[r2SCAN+rVV10//rev-vdW-DF2] the reaction CCHCHCHC* → CHCHCHC* + C* on Ru(0001) precovered with 3.9 N per nm², 1.02 nm² cell (remark: not checked against measurements; the layer rearranges into a higher form than its reference, and a lower one may exist; the search may have missed a lower arrangement of the layer): reaction energy (each species adsorbed separately) = 1.05 eV
[r2SCAN+rVV10//rev-vdW-DF2] MoOCl(a) → MoO(a) + Cl(a) on the Mo(111) facet (remark: this method puts whole depositions too far uphill): reaction energy (each species adsorbed separately) = 0.07 eV